crystal	symmetry	system	theory	remark	result	lab value
trigonal ordered In<sub>0.5</sub>Ga<sub>0.5</sub>P	P3m1	ε = +2% along [0001], all other strain components zero	PBEsol	-	mean distance to the nearest neighbour 2.425 Å; shortest distance from In to its first shell of neighbours 2.505 Å; longest distance from In to its first shell of neighbours 2.576 Å	-
monoclinic HfS<sub>2</sub> (hafnium disulfide)	P2<sub>1</sub>/c	-	revPBE	-	calculated smallest direct gap 1.169 eV	-
α-tellurium dioxide	-	-	PBEsol	-	bulk modulus 45 GPa	bulk modulus 45 GPa (paratellurite, 298 K, adiabatic)
cubic Cs<sub>2</sub>LiIrC<sub>6</sub>N<sub>6</sub>	Fm-3m	under biaxial strain of +2.4% in the (001) plane	PBEsol	without LO-TO splitting	highest zone-center phonon frequency 2218 cm⁻¹	-
tetragonal PbCuS<sub>2</sub>	P4/mmm	-	r2SCAN	-	formation energy -0.2 eV per atom	-
hexagonal ordered GaSe<sub>0.5</sub>S<sub>0.5</sub>	P-6m2	under biaxial strain of -1.2% in the (0001) plane	rev-vdW-DF2	-	volume 23 Å³ per atom	-
orthorhombic PtPdVSi	Pmc2<sub>1</sub>	-	WC	-	density of states within about 0.2 eV of the Fermi level 0.834 states/eV per atom; spin polarisation near the Fermi level 29.57 %; largest spin moment on one atom 0.997 μB	-
rock salt yttrium nitride	Fm-3m	-	LDA	-	formation energy -2.2 eV per atom	formation enthalpy -71.5 kcal/mol (fcc, 298 K)
orthorhombic TiTaSiGe	Pmmm	-	PBEsol	doubtful: it includes the strain energy of another functional's geometry	formation energy -0.4 eV per atom	-
trigonal Al<sub>6</sub>N<sub>5</sub>P	P3m1	-	PET-OMAD-S (machine-learned potential)	-	volume 12 Å³ per atom	-
Ni3Sb	P63/mmc	-	LDA	doubtful: it includes the strain energy of another functional's geometry	energy relative to the Pmmn structure 15.02 meV/atom	-
tetragonal GaAl<sub>2</sub>Sb<sub>3</sub>	I-4m2	-	PBEsol	-	mean electron effective mass 0.07 electron masses	-
cubic AuCuIn	F-43m	-	r2SCAN	doubtful: it includes the strain energy of another functional's geometry	formation energy 0.0 eV per atom	-
zinc blende gallium phosphide	F-43m	-	PBEsol	-	bulk modulus 85 GPa	bulk modulus 91 GPa (zincblende)
1T-hafnium diselenide	P-3m1	ε_[11-20] = -0.8%, uniaxial	PBE+D3(BJ)	-	volume 24 Å³ per atom	-
trigonal ordered WS<sub>1.5</sub>Se<sub>0.5</sub>	P3m1	under an applied pressure of 4.5 GPa	PBE+D3(BJ)	-	volume 17 Å³ per atom	-